First-principles data

Task: estimate the r2SCAN+U result for monoclinic O9 Ti1 V3 in C2/m.
Answer: ΔHf -2.5 eV atom⁻¹